| Crystal | Space group | System | Functional | Remark | Computed E<sub>gap</sub> [eV] | measured |
|---|---|---|---|---|---|---|
| VSe<sub>3</sub> | Cmcm, no. 63 | at 1 GPa | TPSS | - | 0.00 | - |
| CrGa₂O₈Te | Cmmm, orthorhombic | keeping the In₂CrTeO₈ lattice | HSE06 | - | 1.55 | - |
| MnNi<sub>5</sub>Ga<sub>6</sub> | Immm, no. 71 | +2% (001) biaxial strain | r²SCAN | not the ground state; doubtful: it relaxed to a cell whose proportions differ from the given one's by over 8% | 0.00 | - |
| Ca<sub>4</sub>SbBr<sub>5</sub> | C2/m, no. 12 | uniaxial strain ε = -1.5% along [010] | HSE06 | - | 2.01 | - |
| Au<sub>2</sub>Ag<sub>2</sub>Ga | P4/mbm, no. 127 | uniaxial strain ε = -3% along [110] | optB88-vdW | - | 0.00 | - |
| CaCoNiSi<sub>2</sub> | I-4m2, no. 119 | - | r²SCAN | - | 0.00 | - |
| TiNb<sub>2</sub>Ru<sub>4</sub>Al | R3m, no. 160 | R3m configuration, 50% heteroatomic pairs | HSE06 | - | 0.00 | - |
| Al2Se3 | Pna21 | +1.6% uniaxial strain along [100] | TPSSh | - | 1.80 | unstrained Al2Se3 (defect wurtzite, P63mc): band gap 3.1 eV (300 K) |
| Lu<sub>3</sub>ScGe<sub>4</sub> | Cm, no. 8 | +2% biaxial strain parallel to (010), zero out-of-plane strain | HSE06 | - | 0.00 | - |
| BiInSb<sub>2</sub>Te<sub>6</sub> | C2, no. 5 | Imm2 configuration, 67% heteroatomic pairs | TM | - | 0.00 | - |
| CsPdO<sub>6</sub>Br | P312, no. 149 | using the CsPdO<sub>6</sub>I cell parameters | DD-r2SCANH | - | 3.21 | - |
| MgHgZn<sub>2</sub>TeSe<sub>3</sub> | Cm, no. 8 | +3% (001) biaxial strain | PBEsol | - | 0.78 | - |